Simulation summary

Compound	Space group	System	Functional	Remark	Result
low-density a-InGaZnO<sub>4</sub> (ρ = 4.75 g/cm³)	-	Ga atom (neighbours O at 1.82, 1.84 and 1.89 Å; H at 1.64 Å; nearest metal In at 3.16 Å; 1.64 Å from the defect) at an O vacancy holding two H (charge 0; as two H on metals; the missing O was bonded to 2 In and 1 Ga; nearest metals Ga at 1.7 Å, In at 2.0 Å, In at 2.4 Å, Ga at 3.3 Å and Zn at 3.8 Å)	LAK ΔSCF on r2SCAN geometries	not checked against measurements; a learned potential made the glass	core-electron binding energy shift ΔCEBE of Ga 2p from the Ga mean in the defect-free film 0.29 eV
adlayer of Cp on Al-terminated γ-TiAl(110)	-	1.83 nm² cell	r2SCAN+rVV10//rev-vdW-DF2	not checked against measurements; the surface itself rearranges; the slab's lower magnetic state isn't used	ΔE<sub>f</sub> per adsorbate at 4.9 nm^-2 vs. CH<sub>4</sub>(g) and H<sub>2</sub>(g), mean 6.70 eV
(OH + H)/Si(100)-(2×1) (one pair per dimer, all OH on one side of the row)	-	C atom (bonded to 3 H and In; one of 3 alike) of intact adsorbed InMe3, coverage 0.85 per nm²	PBEsol ΔSCF on r2SCAN+rVV10 geometries	its lab check passed, but had no case like this	carbon 1s ionisation energy referred to the adsorbate-free surface's vacuum level after calibration against a single measured line 287.58 eV
second transition state in the aqueous cleavage of the Hf-O bond of Hf(OH)3-OZr(OH)3 (a cluster model of doped or mixed HfO2) by HF	-	3 further explicit waters, etchant at 1 mol/L, a path on which the metal first binds the new group; at this point: Hf-O breaks	ωB97M-V/SMD//B3LYP-D4	-	Hf(central)–O(leaving) Wiberg index 0.05; IAO partial charge of the central Hf 1.80 e; IAO charge q(O) of the leaving atom -0.85 e
the gas-phase oxidative addition MoCl4 + H2 → MoH2Cl4	-	-	transition-state theory with Eckart tunneling on CCSD(T)//ωB97X-D3(BJ)	the same calculation in ωB97M-V missed its lab check on rates; part of the path wasn't followed, so the barrier may be higher; needs a change of spin, so may be far slower; may be far slower at low pressure; its basis overbinds saddles with such heavy atoms, so the barrier is probably too low	log10 of the high-pressure-limit rate constant (cm³ molecule⁻¹ s⁻¹) for the singlet pathway at 100 °C -38.8; log10 of the high-pressure-limit rate constant (cm³ molecule⁻¹ s⁻¹) for the singlet pathway at 200 °C -33.1; log10 of the high-pressure-limit rate constant (cm³ molecule⁻¹ s⁻¹) for the singlet pathway at 300 °C -29.4; log10 of the high-pressure-limit rate constant (cm³ molecule⁻¹ s⁻¹) for the singlet pathway at 400 °C -26.8
MoSi<sub>2</sub>(10-11) surface reaction SiBrCl<sub>2</sub>* → SiBrCl* + Cl* (hexagonal crystal structure, Si-terminated slab)	-	-	r2SCAN+rVV10//rev-vdW-DF2	the same calculation in rev-vdW-DF2 missed its lab check; the surface itself rearranges	forward barrier E<sub>a</sub>,fwd, referenced to the adsorbed reactant 0.30 eV
amorphous In-Ga-Zn-O (In:Ga:Zn = 2:1:1)	-	O atom (bonded to 3 In and 1 Ga; 3.69 Å from the defect) at interstitial H (charge +1; as a hydroxyl; nearest metals Ga at 2.5 Å, In at 2.7 Å, In at 3.0 Å, In at 3.3 Å and Zn at 3.5 Å)	r²SCAN	such values missed their lab check; a learned potential made the glass	C_Q (e²qQ/h) of ¹⁷O -3.11 MHz; asymmetry parameter η of the electric field gradient tensor 0.19
the gas-phase ion-pair formation e⁻ + SnHCl3 → SnCl3⁺ + H⁻ + e⁻	-	-	CCSD(T)//ωB97X-D3(BJ)	not checked against measurements	thermodynamic threshold energy at 0 K 10.91 eV
vacant O site in amorphous In–Zn oxide (In:Zn = 1:3)	-	-	HISS + transition-state theory with r2SCAN prefactors	a learned potential made the glass; not checked against measurements	sample-to-sample spread (σ) of the diffusion activation energy E<sub>a</sub>, q = +2, over 100–400 °C 0.32 eV
free pair of neutral silicon and selenium atoms	-	lowest electronic state found, relative to the separate atoms	scalar-relativistic ωB97M-V	not checked against measurements	pair potential V(r) at r = 0.2 Å 9025.8 eV; pair potential V(r) at r = 0.25 Å 5636.6 eV; pair potential V(r) at r = 0.3 Å 3661.9 eV; pair potential V(r) at r = 0.35 Å 2480.4 eV; pair potential V(r) at r = 0.4 Å 1752.6 eV; pair potential V(r) at r = 0.45 Å 1286.1 eV
am-Al<sub>2</sub>O<sub>3</sub> with a surface OH concentration of 7.2 per nm²	-	Cl atom (bonded to Si; Cl-Si 2.21 Å; one of 2 alike) of intact adsorbed Si2Cl6, coverage 0.90 per nm²	HSE06 ΔSCF on r2SCAN+rVV10 geometries	its lab check passed, but had no case like this; one small patch, and a learned potential made the glass; the surface is metastable, as it has a lower form; a bond of the surface opens	chlorine 2p3/2 ionisation energy referred to the adsorbate-free surface's vacuum level after calibration against a single measured line 203.81 eV
complex of added H and an N dangling bond (two Si nearest neighbors) in the vicinity of the Si<sub>3</sub>N<sub>4</sub>/Si(001) interface	-	4.2 Å into the amorphous Si3N4 from interface 2	r²SCAN	one site in one model; a lower structure may be missing; not checked against measurements	passivation energy E<sub>pass</sub> vs. molecular H<sub>2</sub> (E<sub>F</sub> = E<sub>v</sub> + E<sub>g</sub>/2 of Si, exothermic if negative) -1.46 eV
amorphous In-Ga-Zn-O (In:Ga:Zn = 1:3:2)	-	In atom (bonded to 5 O; to 6 O without the defect; 2.76 Å from the defect) at an O vacancy holding one H (charge +1; as H on metal; the missing O was bonded to 1 In, 1 Ga and 2 Zn; nearest metals Ga at 1.7 Å, Zn at 2.1 Å, Zn at 2.3 Å, In at 2.8 Å and Ga at 3.5 Å)	HSE06 on r2SCAN geometries	such values missed their lab check, which had only other elements; a learned potential made the glass	¹¹⁵In NQCC (C_Q) 370 MHz
single F-for-O substitution in an amorphous oxide with cation composition In:Ga:Zn = 3:2:1	-	at an O site originally bonded to Ga at 1.91 Å, In at 2.17 Å, In at 2.21 Å, Zn at 2.24 Å	HSE06 (relaxed in HSE06)	a learned potential made the glass; not checked against measurements; one site in one model	transition level ε(+/−) measured down from the CBM -0.94 eV
ligand-dissociation step W(CH<sub>3</sub>C(CH<sub>2</sub>)(CH<sub>3</sub>)N)* ⟶ W* + CH<sub>3</sub>C(CH<sub>2</sub>)(CH<sub>3</sub>)N* at the W(110) surface	-	-	harmonic transition-state theory on RPBE//rev-vdW-DF2	the saddle is mainly another motion than the bond's breaking	log10 of the forward rate constant in s⁻¹ at 200 °C 10.4; log10 of the forward rate constant in s⁻¹ at 300 °C 10.8; log10 of the forward rate constant in s⁻¹ at 400 °C 11.0; common logarithm of the rate constant of the back reaction in s⁻¹ per site, at 300 °C and unit coverages 8.8
gaseous [Ga(nPr)3]2	-	-	PBE0-D3(BJ)	-	d<sub>min</sub>(Ga-C), central atom to ligand 1.973 Å; longest Ga-C bond length, centre to ligand 2.298 Å; IAO charge on the central Ga 0.75 e; atoms-in-molecules (AIM) charge of the central Ga atom 1.28 e; through-space distance between the two central atoms 2.556 Å
elementary step *PO → *O + *P on the Co/Si-terminated (100) surface of CoSi	-	-	optB88-vdW//rev-vdW-DF2	the same calculation in rev-vdW-DF2 missed its lab check	forward barrier E<sub>a</sub>,fwd, referenced to the adsorbed reactant 0.22 eV
clean Mo(110)	-	ordered monolayer of the carboxylic acid C12H24O3 (R-COOH → RCOO* + ½ H2, R = 11-hydroxyundecyl), 4.77 molecules per nm², 1 per cell	rev-vdW-DF2	this kind of calculation missed its lab check; such changes were mostly too negative; a carboxylate has bent over, and binds through its carbon too	work function change upon coating -0.72 eV
aqueous H<sub>2</sub>O<sub>2</sub> oxidation of the Ge–H bond in the SiGe model cluster GeH(SiH<sub>3</sub>)<sub>2</sub>–H	-	3 further explicit waters, etchant at 1 mol/L, one-step oxidation	ωB97M-V/SMD//B3LYP-D4	this method missed its lab check; B3LYP-D4 and ωB97M-V disagree, so the saddle may be misplaced; probably too high, as this functional overestimates saddles with a long O-O bond; ωB97M-V's barriers for Ge and SiGe are far above those from measured etch rates	overall free-energy barrier ΔG‡ (25 °C, largest climb from the reactants or any earlier minimum) 163.7 kJ/mol; log10 of the Eyring rate constant per bond (s⁻¹) at 25 °C and 1 M etchant -15.9; log10 k<sub>Eyring</sub> (second order, per bond, k in L mol⁻¹ s⁻¹, dilute limit, 25 °C) -15.9
OSG (SiCOH) with one methyl group per Si atom (modeled as Si<sub>22</sub>C<sub>22</sub>O<sub>33</sub>H<sub>66</sub>)	-	reaction Si-O + HCl → Si-Cl + H-O of one molecule with one Si-O bond, at one 1.63 Å bond picked as typical, with the attacked Si bonded to 3 O and 1 C, and the leaving O to 2 Si at an angle of 145° to the bond	r2SCAN+rVV10	barely checked against measurements; the glass is a bond-switching model; probably about 0.2 eV too low, to judge by coupled cluster on molecules	transition-state energy relative to the gas-phase molecule and pristine glass 1.28 eV; activation energy relative to the molecule's lowest-energy state next to the bond 1.77 eV
Si<sub>3</sub>N<sub>4</sub> glass	-	reaction Si-N + NH3 → Si-NH2 + H-N of one molecule with one Si-N bond, at one 1.84 Å bond picked as typical, with the attacked Si bonded to 4 N, and the leaving N to 3 Si at angles of 102° and 118° to the bond	PBE0-D3(BJ) on r2SCAN+rVV10 geometries	a learned potential made the glass; the molecule is no longer intact at the start	calculated reactant-state energy gap of the cell at the Gamma point (molecule alongside) 4.89 eV
rutile TiO2 with 4 interstitial H and 1 Ti vacancy in 8 formula units	-	lowest arrangement found, stress-free, space group P1, the ideal rutile cell's axes a ≤ b	GGA-PBEsol	not checked against measurements	unit-cell dimension a 4.625 Å; unit-cell edge length b 4.655 Å; unit cell parameter c 2.943 Å; V/f.u. 31.67 Å3; largest deviation of α, β or γ from 90° 1.3 degrees
gaseous GaH2(OMe)	-	name: dihydrido(methoxo)gallium	ωB97X-D3(BJ)	-	gallium–hydrogen distance (centre to ligand) 1.561 Å; distance between Ga and O 1.782 Å; H-Ga-H bond angle 129 degrees; smallest hydrogen–gallium–oxygen angle 115 degrees; maximum H-Ga-O angle 116 degrees
Pd<sub>3</sub>S<sub>4</sub>Y	#223	r2SCAN structure	LAK + Boltzmann transport with a constant mean free path	not checked against measurements	three-axis average of the transverse orbital MR at a field-mean free path product of 100 T nm 2.7 %; three-axis average of the transverse orbital MR at a field-mean free path product of 1000 T nm 67 %; longitudinal orbital MR ratio [ρ(B) − ρ(0)]/ρ(0) at Bℓ = 100 T nm, three-axis mean 1.4 %; longitudinal orbital MR ratio [ρ(B) − ρ(0)]/ρ(0) at Bℓ = 1000 T nm, three-axis mean 16 %